Calculations on Zr7Ta8CrC16 (P-1) with r²SCAN yield a calculated band gap of 0.0 eV. Calculations on MgNi7Al16O32 (Cm) with r2SCAN+U yield a calculated band gap of 3.3 eV. With HSE06, we obtain for Y3Au3Sb4 (I-43d) a calculated band gap of 1.0 eV. With HSE06, we obtain for SmBi3O6 (Pa-3) (remark: 4f levels left out) a calculated band gap of 3.9 eV. With r2SCAN+rVV10, we obtain for CuC2O2N4H (P2_12_12_1) a calculated band gap of 0.9 eV. With r²SCAN, we obtain for Y15RuAu16 (Fm-3m) a calculated band gap of 0.0 eV. With an optimally tuned hybrid with spin-orbit coupling, we obtain for Ag2Ga2TeS3 (C2) a calculated band gap of 2.2 eV. Calculations on Ca2Bi2O5 (P-1) with HSE06 yield a calculated band gap of 3.8 eV.